NbVCl6 (space group Fm-3m); DFT (r2SCAN); formation energy: -1.41 eV/atom
Sr2CaNP (space group Imma); DFT (r2SCAN); formation energy: -1.09 eV/atom
Mg5Zn (space group Pmma); hybrid DFT (HSE06); formation energy: -0.01 eV/atom
ZrMo2Se4Te2 (space group Cm); BEEF-vdW (remark: doubtful: it includes the strain energy of another functional's geometry); formation energy: -0.61 eV/atom
Pt2NiZn (space group I4/mmm), spins ferromagnetic; AM05 (remark: doubtful: it includes the strain energy of another functional's geometry); formation energy: -0.30 eV/atom
Ca2SiSe4 (space group Cmmm); DFT (PBEsol); formation energy: -1.19 eV/atom
Al3PAs2 (space group Immm); DFT (PBEsol); formation energy: -0.27 eV/atom
Ni2VAl (space group Fm-3m); DFT (PBEsol); formation energy: -0.39 eV/atom
Li3Y3Pd2PtSi3 (space group Imm2); revTPSS (remark: doubtful: it includes the strain energy of another functional's geometry); formation energy: -0.75 eV/atom
MnIrO4 (space group P21); r2SCAN+D3(BJ) (remark: doubtful); formation energy: -1.27 eV/atom
ordered Sr0.8Ca0.2Te (space group R-3m); SevenNet-l3i5 (machine-learned potential); formation energy: -1.73 eV/atom
PuRu3B2 (space group P6/mmm); MS-PBEl; formation energy: -0.45 eV/atom